Calculations on MoLuO₄ (space group C2/c) with an independent-particle absorption spectrum (r2SCAN, shifted to HSE06's gap) yield a calculated height of the onset of absorption above the band gap of 0.44 eV, a birefringence at 589 nm of 0.219 and a refractive index at 589 nm of 2.36.

Calculations on rhombohedral Fe₁₇Y₂ with r²SCAN yield a net magnetic moment of 2.3 μB/atom. Experiment gives it a saturation moment per atom of 1.79 μB (Th2Zn17 type).

With r2SCAN+rVV10, we obtain for the (310) Al₂BaTe₄ surface (space group P4/nbm) a surface energy of 0.4 J/m2.

With r2SCAN+U, we obtain for MnSi₂O₆ (space group P4₂/mnm) a calculated band gap of 1.9 eV.

Calculations on the (201) Hf₂Sc₂N₃ surface (space group C2/m) with r²SCAN yield a work function of 2.9 eV.

With r2SCANh, we obtain for Al₁₇O₂₁N₃ (space group P1) a net magnetic moment of 0.0 μB/atom.

With r²SCAN, we obtain for Al₂ZnPt₅ (space group Cmmm) a volume of 15 Å³/atom.

Calculations on MgCd2Se2S (space group Cmc21) with HSE yield a calculated least direct gap of 2.41 eV, a density of 4.53 g/cm³ and an energy above competing phases of 32 meV/atom.

Calculations on Ir₄RbSb₁₂ (space group Im3̄) with r²SCAN yield a spin polarisation of the current, negative for the minority spin of 0.00 %, a lowest plasma frequency of any direction of 1.89 eV, a highest plasma frequency of any direction of 1.89 eV, a resistivity times mean free path of 39.9 10⁻¹⁶ Ω m², a resistivity times mean free path, along the best axis of 39.9 10⁻¹⁶ Ω m² and a resistivity times mean free path, along the worst axis of 39.9 10⁻¹⁶ Ω m².

With Boltzmann equation in the hybrid HSE06, we obtain for TiBa₄O₆ (space group R3̄c) a share of the lattice thermal conductivity that is tunnelling between modes at 300 K by the Boltzmann equation in HSE06 of 25.70 %, a ratio of the best direction's lattice thermal conductivity to the worst's at 300 K by the Boltzmann equation in HSE06 of 1.23, a lattice thermal conductivity in HSE06 at 300 K in the worst direction of 1.70 W/(m K), a mean width of the phonons, as a share of their frequency, at 300 K by the Boltzmann equation in HSE06 of 6.78 % and a mean lattice thermal conductivity at 300 K by the Boltzmann equation in HSE06 of 1.83 W/(m K).

Calculations on InLa₂Te (space group P4/mmm) with r2SCAN+rVV10 yield a largest atomic moment of 0.21 μB, a magnetisation of 0.00 T, a size of the spin polarisation at Fermi level of 0.00 % and a lead of parallel spins over the best other order of -5 meV per magnetic atom.

Calculations on PtLa₂O₄ (space group Cmce) (element: O, site: O2) with BSE on r2SCAN yield a depth of the O K edge's first peak under the conduction band by the Bethe-Salpeter equation of 0.4 eV and a linear dichroism of the O K edge of 2.17 Mb.